First-principles data

Formula	Space group	Case	Theory	Remark	Result
NiMo	P4/nmm	-	r2SCAN	-	theoretical density 9.87 g cm⁻³; ΔE vs. competing phases 97 meV atom⁻¹; cohesive energy 5.08 eV atom⁻¹; density of states at the Fermi level 0.81 per eV per atom
Ni2WAl	P-1	-	r2SCAN	-	formation energy from the elements -0.30 eV atom⁻¹
Ru3Sr5	I4/mcm	-	r2SCAN	-	maximum on-site magnetic moment 1.16 Bohr magnetons; volume magnetization μ0M 0.17 T; magnitude of the spin polarization at the Fermi level 71 %
Al22GdO34	P-1	-	r2SCAN	-	total magnetic moment per atom 0.00 μB per atom
NbBiO3	P21	-	r2SCAN+rVV10	-	volume 15.8 Å3/atom
CO2-V	-	-	HSE06	-	computed energy gap 9.87 eV
ZnLiGe3	Pmc21	temperature: 800, phases: both	r2SCAN	with its light atoms made heavier	AIMD mean self-diffusion coefficient of the liquid at 800 K 1.3 10⁻⁵ cm²/s
Ni2ZnGeO5	Imma	-	r2SCAN+U	-	volume 10.0 Å3/atom